Simulation summary

[r2SCAN] NaSr2Y2Os6Si6 (Amm2, #38): density ρ = 7.76 g/cm3, signed distance to the hull of all other phases (positive above) = 19 meV per atom, E_coh per atom = 5.89 eV per atom, N(EF) = 0.43 per eV per atom
[PBEsol] TiO2 (C2/m): theoretical band gap Eg = 2.1 eV; vs measured: TiO2 (anatase, I41/amd): band gap 3.18 eV